Computed values

| Crystal | Space group | System | Functional | Remark | Surface energy [J/m²] |
|---|---|---|---|---|---|
| Ru2CoAl2 | I4/mmm | (001) surface, 21.1 Å film | r2SCAN meta-GGA | - | 1.30 |
| Sc3Pd2Cu | P4/mmm | (110) surface, 9.2 Å film | r2SCAN meta-GGA | - | 1.32 |
| orthorhombic MnZn₂N₃ | Cmc2₁, no. 36 | (1 0 0) slab, slab thickness = 14.1 Å | PET-OMat-S (machine-learned potential) | not the ground state | 0.99 |
| tetragonal Hf₅MnRh₄ | P4/mmm, no. 123 | (1 1 0) slab, slab thickness = 4.5 Å | HSE06 hybrid DFT | doubtful: it includes the strain energy of another functional's geometry | 1.48 |
| monoclinic Rb₂TcCl₂I₄ | C2/m, no. 12 | (1 1 0) slab, slab thickness = 12.2 Å | DFT-LDA | doubtful: it includes the strain energy of another functional's geometry | 0.15 |
| rock-salt ThN | - | (0 0 1) slab, slab thickness = 7.7 Å | r2SCAN meta-GGA | - | 1.30 |
| hexagonal Pd₆Sn₂Si | P-62m, no. 189 | (10-10) slab, slab thickness = 12.0 Å | HSE06 hybrid DFT | doubtful: it includes the strain energy of another functional's geometry | 1.33 |
| vacancy-ordered double perovskite Cs₂TeBr₆ | Fm-3m, no. 225 | (1 1 1) slab, slab thickness = 18.8 Å | OFR2 | doubtful: it includes the strain energy of another functional's geometry | 0.09 |
| monoclinic CoCu₂Al₄ | Cm, no. 8 | (0 1 0) slab, slab thickness = 6.9 Å | r2SCAN meta-GGA | - | 1.67 |
| tetragonal Fe₈Si | I4/mmm, no. 139 | (1 1 0) slab, slab thickness = 10.3 Å | vdW-DF-cx | doubtful: it includes the strain energy of another functional's geometry | 3.55 |
| IrIn2 | I4/mcm | (101) surface, 12.8 Å film | HSE06 hybrid DFT | doubtful: it includes the strain energy of another functional's geometry | 0.90 |
| tetragonal NiAl₅ | P4/mmm, no. 123 | (1 1 0) slab, slab thickness = 9.9 Å | MACE-MPA-0 (machine-learned potential) | - | 1.11 |
| cubic MgNbOsGa | F-43m, no. 216 | (1 1 0) slab, slab thickness = 11.0 Å | r2SCAN meta-GGA | - | 2.00 |
| hexagonal CaYRh₄Sn₂ | P-6m2, no. 187 | (11-20) slab, slab thickness = 8.9 Å | r2SCAN meta-GGA | - | 1.33 |
| tetragonal BaAu₂ | I4₁/amd, no. 141 | (1 1 0) slab, slab thickness = 9.4 Å | r2SCAN meta-GGA | - | 0.52 |
| Sc3NO3 | P21/m | (010) surface, 7.8 Å film | MACE-MPA-0 (machine-learned potential) | - | 1.72 |
| tetragonal Y₅PtAu₄ | P4/mmm, no. 123 | (1 0 1) slab, slab thickness = 3.5 Å | DFT (PBEsol) | - | 1.45 |
| monoclinic MnCoPt₂Ni₂ | P2/m, no. 10 | (0 0 1) slab, slab thickness = 12.7 Å | DFT-LDA | doubtful: it includes the strain energy of another functional's geometry | 1.83 |
| monoclinic Mn₂Pd₆Ag | C2/m, no. 12 | (1 0 0) slab, slab thickness = 16.4 Å | DFT (PBEsol) | not the ground state | 1.92 |
| Ni3Sn-type UPt₃ | - | (10-10) slab, slab thickness = 9.8 Å | optB86b-vdW+SOC | doubtful: it includes the strain energy of another functional's geometry | 1.95 |
| hexagonal Nb₂RuAl₃ | P6₃/mmc, no. 194 | (10-10) slab, slab thickness = 13.4 Å | optB88-vdW | doubtful: it includes the strain energy of another functional's geometry | 1.89 |
| trigonal VHfNbC₃ | P3m1, no. 156 | (11-20) slab, slab thickness = 7.8 Å | r2SCAN meta-GGA | - | 3.31 |
| trigonal NaLi₂LaP₂ | P-3m1, no. 164 | (11-20) slab, slab thickness = 10.7 Å | HSE06 hybrid DFT | - | 0.93 |
| monoclinic Fe₄ZnGa | C2/m, no. 12 | (1 1 0) slab, slab thickness = 3.5 Å | DFT (PBEsol) | - | 2.69 |
| tetragonal TiSiO₄ | P-42₁m, no. 113 | (1 0 0) slab, slab thickness = 10.9 Å | DFT (PBEsol) | - | 0.85 |
| tetragonal TiTa₂NbC₄ | P4mm, no. 99 | (1 1 0) slab, slab thickness = 11.0 Å | r²SCAN+SOC | - | 1.72 |
| hexagonal Hf₂NiAsP | P6₃/mmc, no. 194 | (10-10) slab, slab thickness = 13.0 Å | DFT-LDA | doubtful: it includes the strain energy of another functional's geometry | 2.23 |
| RhPd5 | P4/mmm | (101) surface, 8.0 Å film | r2SCAN meta-GGA | - | 1.91 |
| TaSn | P213 | (001) surface, 8.1 Å film | optB88-vdW | - | 1.22 |
| PbSn2Te3 | Immm | (100) surface, 11.2 Å film | WC | doubtful: it includes the strain energy of another functional's geometry | 0.44 |
| wurtzite CuH | - | (11-20) slab, slab thickness = 4.2 Å | rSCAN | doubtful: it includes the strain energy of another functional's geometry | 0.63 |
| triclinic InSeO₃F | P-1, no. 2 | (0 0 1) slab, slab thickness = 19.6 Å | vdW-DF3-opt1 | doubtful: it includes the strain energy of another functional's geometry | 0.43 |